DFT results

When Pu2Cl5 [C2/c, monoclinic] is calculated with r²SCAN+U, the avg. Bader charge (Pu) is 1.87 e and the avg. Bader charge (Cl) is -0.75 e.
We ran r2SCAN on Hf2Ru5B4 [Pbam, orthorhombic] and found that its avg. Bader charge (Hf) is 1.71 e, its avg. Bader charge (Ru) is -0.40 e and its avg. Bader charge (B) is -0.35 e.
We ran r2SCAN on CaAu4Sb [F-43m, cubic] and found that its avg. Bader charge (Ca) is 1.48 e, its avg. Bader charge (Au) is -0.36 e and its avg. Bader charge (Sb) is -0.04 e.
We ran r2SCAN on TiRh6In5 [Cmmm, orthorhombic] and found that its avg. Bader charge (Ti) is 1.54 e, its avg. Bader charge (Rh) is -0.79 e and its avg. Bader charge (In) is 0.63 e.
We ran r²SCAN+rVV10 on LaPS4 [P21/c, monoclinic] and found that its avg. Bader charge (La) is 1.96 e, its avg. Bader charge (P) is 1.62 e and its avg. Bader charge (S) is -0.90 e.
We ran r2SCAN on La3AgO6 [P2/m, monoclinic] and found that its avg. Bader charge (Ag) is 1.10 e, its avg. Bader charge (La) is 2.13 e and its avg. Bader charge (O) is -1.25 e.
We ran r2SCAN on Zr3Cu9Al2 [Immm, orthorhombic] and found that its avg. Bader charge (Zr) is 1.61 e, its avg. Bader charge (Cu) is -0.84 e and its avg. Bader charge (Al) is 1.34 e.
When CuInGa3 [P21/m, monoclinic] is calculated with r2SCAN, the avg. Bader charge (Cu) is -0.40 e, the avg. Bader charge (In) is 0.26 e and the avg. Bader charge (Ga) is 0.05 e.
When La2Rh3GeSi4 [P-4m2, tetragonal] is calculated with r2SCAN, the avg. Bader charge (La) is 1.55 e, the avg. Bader charge (Rh) is -1.21 e, the avg. Bader charge (Ge) is -0.38 e and the avg. Bader charge (Si) is 0.23 e.
We ran r2SCAN on Mg3ZnO4 [P-43m, cubic] and found that its avg. Bader charge (Mg) is 1.73 e, its avg. Bader charge (Zn) is 1.23 e and its avg. Bader charge (O) is -1.60 e.
We ran r2SCAN on TaNiSi [P21/m, monoclinic] and found that its avg. Bader charge (Ta) is 1.19 e, its avg. Bader charge (Ni) is -0.58 e and its avg. Bader charge (Si) is -0.61 e.
We ran r2SCAN on Ca4PdSn8 [Pmm2, orthorhombic] and found that its avg. Bader charge (Ca) is 1.36 e, its avg. Bader charge (Pd) is -1.01 e and its avg. Bader charge (Sn) is -0.55 e.